r2SCAN meta-GGA run on LiHg2Cd (Cmcm) finished: mass density = 10.63 g/cm^3, ΔE vs. competing phases = -11 meV atom⁻¹, DOS at EF = 0.27 per eV per atom
optB86b-vdW run on In₄AlF₇ (I4̄) finished: mass density = 4.20 g/cm^3
r2SCAN meta-GGA run on SrZnSn (P63/mmc) finished: mass density = 5.33 g/cm^3, ΔE vs. competing phases = -47 meV atom⁻¹, E_coh = 2.80 eV/atom, DOS at EF = 0.13 per eV per atom
r2SCAN meta-GGA run on Re₃BeAlSi₄ (Cm) finished: mass density = 10.29 g/cm^3, E_coh = 5.86 eV/atom
r2SCAN+rVV10 run on Y₂Ni₂In (Cmmm) finished: mass density = 6.78 g/cm^3, ΔE vs. competing phases = -30 meV atom⁻¹, E_coh = 4.76 eV/atom, DOS at EF = 0.52 per eV per atom
r2SCAN meta-GGA run on barium cyanamide (BaCN₂) (R3̄m) finished: mass density = 3.60 g/cm^3, ΔE vs. competing phases = 10 meV atom⁻¹, E_coh = 5.74 eV/atom [experiment: BaCN2 (orthorhombic, Pn21a or Pnma): density = 3.11 g/cm³ (single crystal, X-ray density, X-ray diffraction)]
r2SCAN meta-GGA run on BaCdTi₂O₆ (Pmc2₁) finished: mass density = 5.96 g/cm^3, ΔE vs. competing phases = 71 meV atom⁻¹, E_coh = 5.86 eV/atom
r2SCAN meta-GGA run on TlZrS₂ (R3̄m) finished: mass density = 5.69 g/cm^3, ΔE vs. competing phases = 39 meV atom⁻¹, DOS at EF = 0.52 per eV per atom
r2SCAN+rVV10 run on tin monosulfide (SnS) (I4₁/amd) finished: mass density = 5.24 g/cm^3, ΔE vs. competing phases = 24 meV atom⁻¹, E_coh = 3.77 eV/atom [experiment: SnS (Pnma): cohesive energy = 682 kJ/mol (heats of formation); SnS (orthorhombic, Pnma): density = 5.22 g/cm³ (298 K)]
r2SCAN+rVV10 run on KBe₂Br₃Cl₂ (C2) finished: mass density = 3.03 g/cm^3, ΔE vs. competing phases = 7 meV atom⁻¹, E_coh = 3.55 eV/atom
rev-vdW-DF2 run on TlAsS₄ (Pnc2) finished: mass density = 4.94 g/cm^3, ΔE vs. competing phases = 107 meV atom⁻¹
r2SCAN meta-GGA run on LiMn2CuAs2 (Ibam) finished: mass density = 5.34 g/cm^3, E_coh = 3.40 eV/atom
r2SCAN+rVV10 run on MgAs2O6 (P-31m) finished: mass density = 5.06 g/cm^3, ΔE vs. competing phases = -69 meV atom⁻¹, E_coh = 4.62 eV/atom
r2SCAN meta-GGA run on Rb₂Al₂O(BO₃)₂ (P3̄1c) finished: mass density = 3.12 g/cm^3, ΔE vs. competing phases = 7 meV atom⁻¹, E_coh = 5.95 eV/atom
r2SCAN meta-GGA run on CsErCdTe₃ (Cmcm) finished: mass density = 5.81 g/cm^3, ΔE vs. competing phases = -16 meV atom⁻¹ [experiment: density = 6.016 g/cm³ (orthorhombic, calculated from X-ray cell)]
r2SCAN meta-GGA run on Zr₂NbMoC₄ (P6̄m2) finished: mass density = 7.41 g/cm^3, E_coh = 7.41 eV/atom, DOS at EF = 0.422 per eV per atom